| Compound | Symmetry | System | Method | Remark | Result |
|---|---|---|---|---|---|
| InGaZnO4 | P2/m, No. 10 | vacancy–Hf defect pair (V_Ga–Hf_In), with its cations ordered, on the In site with 6 O neighbours at a mean 2.19 Å, net spin 1 μB at charge +1 and 2 μB at charge 0, in a metastable form at charge +1 | r2SCAN + one-dimensional multiphonon theory with HSE06 coupling | may be a broken-symmetry spin state; one charge is never the lowest (negative U); one charge would lose its carrier to a band; such values missed their lab check badly, and real capture can be far faster | hole trapping cross-section at 300 K, direct multiphonon mechanism, trap charge 0 before capture 4.7e-18 cm² |
| 4H-SiC | P63mc | Mg on Si's site next to Ti on Si's site, on the quasi-cubic site of Si and the quasi-cubic site of Si, net spin 1 μB at charge -1 and 0 μB at charge -2 | HISS + one-dimensional multiphonon theory with HSE06 coupling | from an extrapolated curve; other routes probably dominate; such values missed their lab check badly, and real capture can be far faster | hole trapping cross-section at 300 K, direct multiphonon mechanism, trap charge -2 before capture 4.4e-16 cm² |
| rutile SnO2 | - | substitutional Mg on the Sn site (Mg_Sn), net spin 3 μB at charge +1 and 2 μB at charge 0 | DD-r2SCAN + one-dimensional multiphonon theory with HSE06 coupling | the same atoms are lower as another defect; the spin is unsure; from an extrapolated curve; such values missed their lab check badly, and real capture can be far faster | hole trapping cross-section at 300 K, direct multiphonon mechanism, trap charge 0 before capture 1.2e-14 cm² |
| wurtzite GaN | P63mc, No. 186 | H–Al defect pair (H_i–Al_Ga), net spin 1 μB at charge 0 and 0 μB at charge -1 | HSE06 + one-dimensional multiphonon theory | one charge is never the lowest (negative U); the pair isn't bound at some charges; from an extrapolated curve; other routes probably dominate; such values missed their lab check badly, and real capture can be far faster | hole trapping cross-section at 300 K, direct multiphonon mechanism, trap charge -1 before capture 2.1e-17 cm²; hole trapping cross-section at 150 K, direct multiphonon mechanism, trap charge -1 before capture 1.8e-17 cm²; hole trapping cross-section at 450 K, direct multiphonon mechanism, trap charge -1 before capture 3.7e-17 cm²; hole capture coefficient Cp at 300 K by direct multiphonon capture, initial charge state -1 2.1e-10 cm³/s; thermal activation energy of σp near 300 K, hole capture by the defect in charge state -1 0.03 eV |
| w-AlN | - | H–Ti defect pair (H_i–Ti_Al), net spin 0 μB at charge 0 and 1 μB at charge -1 | r2SCAN + one-dimensional multiphonon theory with HSE06 coupling | such values missed their lab check badly, and real capture can be far faster | σn (direct multiphonon, 300 K, q = 0) 2.3e-17 cm² |
| quartz-type GeO2 | - | vacancy on the Ge sublattice (V_Ge), net spin 1 μB at charge -3 and 0 μB at charge -4 | r2SCAN + one-dimensional multiphonon theory with HSE06 coupling | one charge is never the lowest (negative U); an unsure charge correction; one vibration describes it poorly; from an extrapolated curve; other routes probably dominate; such values missed their lab check badly, and real capture can be far faster | hole trapping cross-section at 300 K, direct multiphonon mechanism, trap charge -4 before capture 2.5e-20 cm² |
| monoclinic ZrO2 | P21/c | Y on Zr's site, net spin 2 μB at charge +1 and 1 μB at charge 0, in a metastable form at charge +1 | DD-r2SCAN + one-dimensional multiphonon theory with HSE06 coupling | the same atoms are lower as another defect; the host also self-traps holes; from an extrapolated curve; near or past the s-wave limit, so it only shows fast capture; such values missed their lab check badly, and real capture can be far faster | hole trapping cross-section at 300 K, direct multiphonon mechanism, trap charge 0 before capture 3.7e-14 cm² |
| corundum (Al2O3) | - | W interstitial (W_i), net spin 1 μB at charge +1 and 0 μB at charge 0 | HSE06 + one-dimensional multiphonon theory | other routes probably dominate; depends on where the coupling is taken; such values missed their lab check badly, and real capture can be far faster | σn (direct multiphonon, 300 K, q = +1) 8.7e-17 cm²; σn (direct multiphonon, 150 K, q = +1) 1.5e-16 cm²; σn (direct multiphonon, 450 K, q = +1) 7.5e-17 cm²; nonradiative electron capture coefficient at 300 K, direct multiphonon emission, for a center initially in charge state +1 1.6e-09 cm³/s; Eσ for electron capture near 300 K, initial charge state q = +1 -0.01 eV |
| rutile TiO2 | - | substitutional vanadium on the Ti site, net spin 1 μB at charge 0 and 2 μB at charge -1 | HISS + one-dimensional multiphonon theory with HSE06 coupling | depends on the cell's size; such values missed their lab check badly, and real capture can be far faster | σn (direct multiphonon, 300 K, q = 0) 1.5e-16 cm² |
| diamond cubic Si | Fd-3m | Sb on Si's site next to interstitial Si, net spin 1 μB at charge +2 and 0 μB at charge +1 | HISS + one-dimensional multiphonon theory with HSE06 coupling | it has rearranged away from the named sites; the pair isn't bound at some charges; from an extrapolated curve; other routes probably dominate; such values missed their lab check badly, and real capture can be far faster | hole trapping cross-section at 300 K, direct multiphonon mechanism, trap charge +1 before capture 2.8e-19 cm² |
| rock-salt MgO | - | substitutional Co on the Mg site (Co_Mg), net spin 1 μB at charge +2 and 0 μB at charge +1 | HISS + one-dimensional multiphonon theory with HSE06 coupling | the spin is unsure; other routes probably dominate; such values missed their lab check badly, and real capture can be far faster | hole trapping cross-section at 300 K, direct multiphonon mechanism, trap charge +1 before capture 2e-23 cm² |
| zinc-blende CdTe | F-43m, No. 216 | substitutional Tc on the Cd site (Tc_Cd), net spin 4 μB at charge +1 and 5 μB at charge 0 | r2SCAN + one-dimensional multiphonon theory with HSE06 coupling | the spin is unsure; from an extrapolated curve; near or past the s-wave limit, so it only shows fast capture; such values missed their lab check badly, and real capture can be far faster | hole trapping cross-section at 300 K, direct multiphonon mechanism, trap charge 0 before capture 7.4e-14 cm² |
| hexagonal La2O3 | P-3m1, No. 164 | substitutional Co on the La site (Co_La), net spin 4 μB at charge 0 and 3 μB at charge -1 | r2SCAN + one-dimensional multiphonon theory with HSE06 coupling | depends on where the coupling is taken; such values missed their lab check badly, and real capture can be far faster | σn (direct multiphonon, 300 K, q = 0) 5.4e-20 cm² |
| ordered Hf0.5Zr0.5O2 | Pc, No. 7 | H–Mg defect pair (H_i–Mg_Hf), net spin 1 μB at charge -2 and 0 μB at charge -3 | r2SCAN + one-dimensional multiphonon theory with HSE06 coupling | one charge is never the lowest (negative U); the pair isn't bound at some charges; one vibration describes it poorly; such values missed their lab check badly, and real capture can be far faster | σn (direct multiphonon, 300 K, q = -2) 2.1e-23 cm² |
| alpha-quartz SiO2 | P3221, No. 154 | As–Al defect pair (As_Si–Al_Si), net spin 0 μB at charge 0 and 1 μB at charge -1 | HISS + one-dimensional multiphonon theory with HSE06 coupling | one charge is never the lowest (negative U); near or past the s-wave limit, so it only shows fast capture; such values missed their lab check badly, and real capture can be far faster | σn (direct multiphonon, 300 K, q = 0) 1.4e-13 cm² |
| β-Ga2O3 | - | vacancy–F defect pair (V_Ga–F_O), on the Ga site with 4 O neighbours at a mean 1.84 Å and the O site with 3 Ga neighbours at a mean 1.91 Å, net spin 2 μB at charge 0 and 1 μB at charge -1 | r2SCAN + one-dimensional multiphonon theory with HSE06 coupling | the host also self-traps holes; from an extrapolated curve; near or past the s-wave limit, so it only shows fast capture; such values missed their lab check badly, and real capture can be far faster | hole trapping cross-section at 300 K, direct multiphonon mechanism, trap charge -1 before capture 3.6e-14 cm² |
| zinc-blende GaAs | F-43m, No. 216 | substitutional Sn on the As site (Sn_As), net spin 1 μB at charge 0 and 0 μB at charge -1 | HSE06 + one-dimensional multiphonon theory | from an extrapolated curve; near or past the s-wave limit, so it only shows fast capture; such values missed their lab check badly, and real capture can be far faster | hole trapping cross-section at 300 K, direct multiphonon mechanism, trap charge -1 before capture 2e-13 cm²; hole trapping cross-section at 150 K, direct multiphonon mechanism, trap charge -1 before capture 1.9e-13 cm²; hole trapping cross-section at 450 K, direct multiphonon mechanism, trap charge -1 before capture 1.9e-13 cm²; hole capture coefficient Cp at 300 K by direct multiphonon capture, initial charge state -1 3.1e-06 cm³/s; thermal activation energy of σp near 300 K, hole capture by the defect in charge state -1 0.00 eV |
| monoclinic HfO2 | P21/c | Y on Hf's site next to interstitial H, net spin 1 μB at charge -1 and 0 μB at charge -2, in a metastable form at charge -1 | DD-r2SCAN + one-dimensional multiphonon theory with HSE06 coupling | one charge is never the lowest (negative U); the pair isn't bound at some charges; depends on where the coupling is taken; such values missed their lab check badly, and real capture can be far faster | σn (direct multiphonon, 300 K, q = -1) 2.1e-19 cm² |
| ZrSiO4 | I41/amd | N on O's site, net spin 1 μB at charge 0 and 0 μB at charge -1 | HISS + one-dimensional multiphonon theory with HSE06 coupling | other routes probably dominate; such values missed their lab check badly, and real capture can be far faster | hole trapping cross-section at 300 K, direct multiphonon mechanism, trap charge -1 before capture 5.5e-19 cm² |
| HfSiO4 | I41/amd, No. 141 | substitutional vanadium on the Hf site, net spin 1 μB at charge 0 and 2 μB at charge -1 | r2SCAN + one-dimensional multiphonon theory with HSE06 coupling | the carrier changes its orbital on the way; from an extrapolated curve; other routes probably dominate; depends on where the coupling is taken; such values missed their lab check badly, and real capture can be far faster | hole trapping cross-section at 300 K, direct multiphonon mechanism, trap charge -1 before capture 2.3e-20 cm² |
| BN | F-43m, No. 216 | vacancy on the N sublattice (V_N), net spin 1 μB at charge 0 and 0 μB at charge -1 | r2SCAN + one-dimensional multiphonon theory with HSE06 coupling | a lower electronic state was found; other routes probably dominate; such values missed their lab check badly, and real capture can be far faster | σn (direct multiphonon, 300 K, q = 0) 3.2e-18 cm² |
| beta-Si3N4 | P63/m, No. 176 | O–P defect pair (O_i–P_Si), net spin 0 μB at charge +1 and 1 μB at charge 0, in a metastable form at charge 0 | HSE06 + one-dimensional multiphonon theory | the pair isn't bound at some charges; the carrier changes its orbital on the way; such values missed their lab check badly, and real capture can be far faster | hole trapping cross-section at 300 K, direct multiphonon mechanism, trap charge 0 before capture 3.4e-23 cm²; hole trapping cross-section at 150 K, direct multiphonon mechanism, trap charge 0 before capture 1.4e-23 cm²; hole trapping cross-section at 450 K, direct multiphonon mechanism, trap charge 0 before capture 1.5e-22 cm²; hole capture coefficient Cp at 300 K by direct multiphonon capture, initial charge state 0 3.9e-16 cm³/s; thermal activation energy of σp near 300 K, hole capture by the defect in charge state 0 0.07 eV |
| Cu2O | Pn-3m | vacancy of Cu, net spin 1 μB at charge 0 and 0 μB at charge -1, in a metastable form at charge 0 | HISS + one-dimensional multiphonon theory with HSE06 coupling | from an extrapolated curve; other routes probably dominate; such values missed their lab check badly, and real capture can be far faster | hole trapping cross-section at 300 K, direct multiphonon mechanism, trap charge -1 before capture 1.1e-16 cm² |
| Si2N2O | Cmc21 | C on N's site, net spin 0 μB at charge +1 and 1 μB at charge 0 | DD-r2SCAN + one-dimensional multiphonon theory with HSE06 coupling | such values missed their lab check badly, and real capture can be far faster | hole trapping cross-section at 300 K, direct multiphonon mechanism, trap charge 0 before capture 1.8e-14 cm² |
| cubic Sc2O3 | - | substitutional Mg on the Sc site (Mg_Sc), on the Sc site with 6 O neighbours at a mean 2.12 Å, net spin 1 μB at charge 0 and 0 μB at charge -1, in a metastable form at charge -1 | HISS + one-dimensional multiphonon theory with HSE06 coupling | the same atoms are lower as another defect; the carrier changes its orbital on the way; from an extrapolated curve; near or past the s-wave limit, so it only shows fast capture; such values missed their lab check badly, and real capture can be far faster | hole trapping cross-section at 300 K, direct multiphonon mechanism, trap charge -1 before capture 2.3e-13 cm² |